Simulation summary

Q: What does LDA+U give for NiCdCl4 [C2/m]?
A: The net magnetic moment is 0.33 μB/atom.

Q: What does GGA-PBE give for VInO3 [Pnma] (keeping the InCrO3 lattice)?
A: The net magnetic moment is 0.40 μB/atom.

Q: What does GGA-PBE give for Mn2Pt2SnSb [R3m]?
A: The net magnetic moment is 1.30 μB/atom.

Q: What does r²SCAN give for RuZrSr2O6 [I4/m] (under biaxial strain of -3% in the (001) plane)?
A: The net magnetic moment is 0.20 μB/atom.

Q: What does vdW-DF give for NiWO4 [P2/c] (spins ferromagnetic)?
A: The net magnetic moment is 0.33 μB/atom.

Task: estimate the r²SCAN result for LiCoSnO4 [Imma].
Answer: net magnetic moment 0.00 μB/atom

Task: estimate the GGA-PBEsol result for VTi6SiC4 [P-6m2].
Answer: net magnetic moment 0.05 μB/atom

Q: What does GGA-PBE give for a 2D sheet of V3GeSe8 (in-plane εxx = εyy = +1.2%)?
A: The net magnetic moment is 0.06 μB/atom.

Q: What does GGA-PBE give for Mn2LaGe2 [I4/mmm] (ferromagnetic)?
A: The net magnetic moment is 0.76 μB/atom.
Experiment gives Mn2LaGe2 (ThCr2Si2 type, I4/mmm) a saturation moment per atom of 0.6 μB (powder, 4.2 K, at 20 kOe, Faraday method).

Q: What does r²SCAN give for Ni2PdSn [Fm-3m] (on the lattice of Ni2CuSn)?
A: The net magnetic moment is 0.00 μB/atom.

Q: What does WC give for hcp Ni [P63/mmc]?
A: The net magnetic moment is 0.60 μB/atom.
Experiment gives Ni (fcc, Fm-3m) a saturation moment per atom of 0.604 μB (0 K).

Task: estimate the r²SCAN result for beta-FeB [Pnma] (under biaxial strain of +2% in the (001) plane).
Answer: net magnetic moment 1.00 μB/atom
In experiments on unstrained FeB (Pnma), the saturation moment per atom is 0.56 μB (extrapolated to 0 K).